Q: What does r2SCAN ΔSCF on r2SCAN+rVV10 geometries give for a C atom (bonded to H and 2 C; one of 3 alike) of intact adsorbed ZrCp(NMe2)3 on monoclinic ZrO2(-111) hydroxylated to 4.5 bridged OH groups/nm² (areal coverage of 0.75 per square nanometer) (remark: not checked against measurements; partly dissociated, with a bond stretched by over 18%; a bond of the surface opens)?
A: The core-level C 1s binding-energy shift (relative to C bonded to H, 2 C and Zr in gaseous ZrCp(NMe2)3) is -1.60 eV, the initial-state part of the C 1s shift (relative to C bonded to H, 2 C and Zr in gaseous ZrCp(NMe2)3) is -0.56 eV and the final-state (screening) part of the C 1s shift (relative to C bonded to H, 2 C and Zr in gaseous ZrCp(NMe2)3) is -1.04 eV.

Task: estimate the r2SCAN ΔSCF on HSE06 geometries result for a C atom (bonded to 1 H at 1.10 Å and 3 Si at 1.85 to 1.88 Å; bonded to the added H; 2.2 Å into the 4H-SiC from the interface) at a Si vacancy with added 2 H (charge -2; 2.2 Å into the 4H-SiC from the interface) in a stack of SiO2 on (11-20) 4H-SiC (remark: atoms' shifts narrowly missed their lab check; one small model of the interface).
Answer: core-level C 1s binding-energy shift (relative to the same atom without the defect) -1.17 eV

Task: estimate the PBEsol ΔSCF on r2SCAN+rVV10 geometries result for a C atom (bonded to N and 3 C; one of 2 alike) of intact adsorbed SiH2(NHtBu)2 on uncovered (0001) face of ruthenium (areal coverage of 0.63 per square nanometer) (remark: not checked against measurements; at best metastable, as a reacted form is lower).
Answer: core-level C 1s binding-energy shift (relative to C bonded to N and 3 C in gaseous SiH2(NHtBu)2, after adding the adsorbate-free surface's work function) -0.54 eV

Q: What does PBEsol ΔSCF on r2SCAN+rVV10 geometries give for a C atom (bonded to 3 H and C; one of 3 alike) of intact adsorbed tBuCOOH on amorphous Al2O3 with 7.2 OH per nm² (coverage 0.90 per nm²) (remark: not checked against measurements; one small patch, and a learned potential made the glass; the surface is metastable, as it has a lower form)?
A: The core-level C 1s binding-energy shift (relative to C bonded to 3 H and C in gaseous tBuCOOH, a mean over 3 such atoms) is -0.28 eV.